Calculated properties

MnFeCo₃Ni₃ (C2/m, No. 12); SevenNet-0 (machine-learned potential); heat of formation -0.01 eV per atom
TaTi₂S₂Se₄ (Cm, No. 8); HSE06+D3(BJ); heat of formation -1.26 eV per atom
V₂Ni₇ (C2/m, No. 12); GGA-PBEsol (remark: doubtful: it relaxed to a cell whose proportions differ from the given one's by over 8%); heat of formation -0.11 eV per atom
RuPtAl₂ (P4/mmm, No. 123); vdW-DF; heat of formation -0.91 eV per atom